DFT results

Within r²SCAN, neutral Nb on the Ta site (Nb_Ta) (site 3 of 3) in Nb2Ta3TiC3 (space group P3m1, trigonal) (36-atom cell) is found to have a density of states within about 0.4 eV of the Fermi level of 0.458 states/eV per atom.
The (100) surface of MoRh4Pt4 (space group I4/mmm) (4.1 Å film) was studied in MS-B86bl (remark: doubtful: it includes the strain energy of another functional's geometry), where its surface energy equals 2.51 J/m2.
Within r2SCAN+D3(BJ), Bi substituting for Se (site 6 of 6) in InSe3 (space group P1) (2.78% Bi) is found to have a lattice constant a of 4.089 Å, a lattice constant b of 7.049 Å, a lattice constant c of 8.998 Å, a mean distance from the doped site to its 2 nearest neighbours of 2.719 Å and a change in volume per atom of 0.988 %.
Within rVV10, O substituting for F (site 4 of 6) in Ta2AgF12 (space group P-1) (1 in 24) is found to have a density of states within about 0.4 eV of the Fermi level of 0.188 states/eV per atom.
Al5NiPdCa (space group Imm2, orthorhombic) was studied in r²SCAN, where its lattice constant a equals 3.960 Å, its lattice constant b equals 7.254 Å and its lattice constant c equals 9.697 Å.
Within HSE06, a (11-20) film of AgZnGa (about 9 Å thick, with Li for the outermost Ag) is found to have a density of states within about 0.2 eV of the Fermi level of 0.263 states/eV per atom.
Within HSE06, ordered Sn0.5Ge0.25Si0.25(001) (space group P21/m, monoclinic) (14.0 Å film, hydrogen-capped) is found to have an electron affinity of 3.78 eV.
Within LAK, rhombohedral sodium azide(10-10) (8.4 Å film) (remark: doubtful: it includes the strain energy of another functional's geometry) is found to have a surface energy of 0.50 J/m2.
Within r²SCAN, ordered ZrTe0.75Se0.25 (space group Pm, monoclinic) (remark: doubtful: the cell and its end members may not have kept one structure) is found to have an energy of mixing from ZrTe and ZrSe in the Pnma structure of 20.78 meV/atom.
AlGa4Pd (space group I4/mcm, tetragonal) was studied in rSCAN, where its density of states within about 0.4 eV of the Fermi level equals 0.215 states/eV per atom.
P substituting for S in Cd3SSe2 (space group Cc) (1 in 6) was studied in PET-OMat-S (machine-learned potential), where its substitution energy equals 1.75 eV.
Fe4Mn3(110) (space group C2/m, monoclinic) (7.6 Å film) was studied in HSE06 (remark: doubtful: it includes the strain energy of another functional's geometry), where its surface energy equals 2.16 J/m2.
Ni6Ti3Hf2Mg (space group Immm, orthorhombic) was studied in r²SCAN, where its density equals 8.464 g/cm³, its mean distance to the nearest neighbour equals 2.560 Å, its lattice constant a equals 4.275 Å, its lattice constant b equals 6.210 Å, its lattice constant c equals 12.96 Å and its mean distance from Ti to its 8 nearest neighbours equals 2.578 Å.
Within r²SCAN, InMg5 (space group C2/m, monoclinic) is found to have a lattice constant a of 13.25 Å, a lattice constant b of 4.490 Å and a lattice constant c of 4.517 Å.
In3Sc2La (space group P4/mmm, tetragonal) was studied in GGA-PBEsol (remark: without LO-TO splitting), where its highest zone-center phonon frequency equals 197 cm-1.
A Zr atom occupying an Y lattice site (Zr_Y) (6-fold site) in In3Y5 (space group C2/c, monoclinic) (1 in 20) was studied in WC (remark: doubtful: the average over energy may be far from the value at the Fermi level itself, and can even change the other way), where its density of states within about 0.4 eV of the Fermi level equals 1.028 states/eV per atom.